First-principles data

crystal & symmetry & functional & remark & result \\
\hline
(013)-oriented wadsleyite-type Mn2GeO4 surface & - & r²SCAN+U & may be polar & E_surf 1.03 J m⁻² \\
CaRhGe3 & Pm-3n & DFT-r2SCAN & - & modulus of rigidity (G) 37 GPa; elastic modulus (E) 98 GPa \\